DFT results

MgZn3Zr4Rh4 (#107), -1.6% uniaxial strain along [001] by DFT-PBEsol -> softest optical mode frequency at q = 0 (negative if unstable) 53.53 cm-1
LuAgSSe (#166) by DFT-r2SCAN -> softest optical mode frequency at q = 0 (negative if unstable) 48.12 cm-1, orientationally averaged electronic relative permittivity εr,∞ 7.585, directionally averaged long-wavelength refractive index 2.754
Sc3BiSeTe5 (Cm), -2% biaxial strain in the (100) plane by rVV10 -> softest optical mode frequency at q = 0 (negative if unstable) 43.23 cm-1
Ba2CdAl2O6 (C2/m) by HISS -> softest optical mode frequency at q = 0 (negative if unstable) -34.47 cm-1
TiAs2O6F2 (#164), on the lattice of HfAs2O6F2 by rVV10 -> softest optical mode frequency at q = 0 (negative if unstable) 30.07 cm-1
K2AuBr2Cl2 (Cmmm), -1.5% biaxial strain in the (001) plane, other dimensions held by DFT-r2SCAN -> softest optical mode frequency at q = 0 (negative if unstable) 50.26 cm-1
Ti2VAu (Ama2) by PET-OMAD-S (machine-learned potential) -> softest optical mode frequency at q = 0 (negative if unstable) 100.8 cm-1
Ag2Bi2O2SSe (#99) by r2SCAN+rVV10 (remark: doubtful) -> softest optical mode frequency at q = 0 (negative if unstable) 33.71 cm-1